Calculated properties

compound & space group & method & remark & ΔE$_{f}$ [eV per atom] \\
\hline
Zr$_{2}$Fe$_{3}$Ni & R$\bar{3}$m & HSE06 & not the ground state; doubtful & -0.15 \\
C$_{11}$H$_{17}$NO$_{3}$ & P1 & rVV10 & doubtful: the cell isn't fully relaxed & -0.29 \\
In3Ga4AlP8 & Pm & PBEsol & - & -0.32 \\
NiAu$_{2}$CuIn$_{2}$ & P3m1 & RPA@r²SCAN & doubtful: it includes the strain energy of another functional's geometry & -0.07 \\
AuPd$_{4}$In & Cmmm & HSE06 & doubtful: it relaxed to a cell whose proportions differ from the given one's by over 8% & -0.44 \\
Rb$_{4}$KNaAs$_{2}$ & P$\bar{6}$m2 & r²SCAN+D4 & doubtful: it includes the strain energy of another functional's geometry & -0.42 \\
Y$_{4}$As$_{3}$P & Pm$\bar{3}$m & PBEsol & - & -1.61 \\
In$_{3}$GaSb$_{4}$ & R$\bar{3}$m & MACE-MPA-0 (machine-learned potential) & - & 0.01 \\
HgBH$_{5}$ & C2/c & SevenNet-l3i5 (machine-learned potential) & - & 0.16 \\
TiMoCo$_{8}$Al$_{2}$ & P3m1 & PBEsol & - & -0.21 \\
CaMg$_{2}$MnSe$_{4}$ & Fmmm & LDA & doubtful: it includes the strain energy of another functional's geometry & -1.20 \\
Cd$_{5}$Hg$_{2}$S$_{6}$Se & R3m & PBEsol & - & -0.49 \\
PbTiSe$_{3}$ & Amm2 & RPA@r²SCAN & - & -0.75 \\
KTlZn$_{2}$Bi$_{2}$ & P$\bar{3}$m1 & r²SCAN-L & - & -0.16 \\
Pb2ZnO2Cl2 & C2/m & LDA & doubtful: it includes the strain energy of another functional's geometry & -1.45 \\
LaEu$_{2}$Al$_{6}$Ge$_{6}$ & P$\bar{3}$1m & PBEsol & - & -0.49 \\
HfIrSb & P-42m & optPBE-vdW & - & -0.64 \\
ScIn2AlN4 & P4/mmm & LDA & doubtful: it includes the strain energy of another functional's geometry & -0.77 \\
MgHgSn2O6 & R3 & vdW-DF-C09 & doubtful: it includes the strain energy of another functional's geometry & -1.75 \\
AlGeTe$_{3}$ & P$\bar{3}$1m & r²SCAN+rVV10 & doubtful: it includes the strain energy of another functional's geometry & -0.29 \\
ZrNbN & P4/nmm & mBEEF & - & -1.21 \\
BiSb3P4S4 & P1 & r²SCAN+D3(BJ) & - & -0.10 \\
W$_{16}$AgAu & C2/m & HSE06 & doubtful: it includes the strain energy of another functional's geometry & 0.31 \\
Ba$_{3}$Al$_{2}$GeSi & C2/c & r²SCAN & - & -0.52 \\